## Ba₂CuO₄Sc (P4/mmm, No. 123), (110) facet
r2SCAN+U+rVV10 results
surface energy σ: 1.1 J m-2

## CuGaHf (P6₃/mmc, No. 194), (101̄3) facet
r²SCAN results
surface energy σ: 1.8 J m-2